Simulation summary

Crystal  Symmetry  Method  Result
La4PdPtN4  Cmmm, #65  SevenNet-l3i5 (machine-learned potential)  shear modulus (VRH average) 41.51 GPa; Young's modulus E in the Hill approximation 111.0 GPa; max. Γ phonon freq. (computed cell) 535.6 cm^-1; La2PtN2–La2PdN2 mixing energy (I4/mmm endmembers as reference) -1.744 meV per atom; ν (Hill average) 0.337; polycrystalline longitudinal sound velocity 4.514 km s⁻¹
In3Ga2Al3P8  Pm, #6  GFN1-xTB (tight binding)  shear modulus (VRH average) 31.40 GPa; Young's modulus E in the Hill approximation 82.10 GPa; ν (Hill average) 0.307; empirical-model Hv 4.742 GPa
ordered Hf0.5Zr0.5O2  I41/a, #88  PBEsol  shear modulus (VRH average) 76.17 GPa; Young's modulus E in the Hill approximation 202.6 GPa; HfO2–ZrO2 mixing energy (P42/nmc endmembers as reference) 0.769 meV per atom; ν (Hill average) 0.330
Pt3Ag7  Pmm2  PET-OMAD-S (machine-learned potential)  shear modulus (VRH average) 47.99 GPa; Young's modulus E in the Hill approximation 130.2 GPa; ν (Hill average) 0.356; polycrystalline longitudinal sound velocity 3.933 km s⁻¹; transverse acoustic velocity vT in polycrystalline form 1.859 km s⁻¹; elastic Debye temperature θD 247.0 K